Calculated properties

With HSE06 on r2SCAN geometries, we obtain for an O atom (bonded to 1 In and 2 Ga at 1.84 to 2.18 Å) in low-density amorphous structure of InGaZnO₄ at 5.53 grams per cubic centimetre (defect-free, melt-quenched sample 2) (remark: such values missed their lab check; a learned potential made the glass) a NQCC C_Q for ¹⁷O of 4.97 MHz.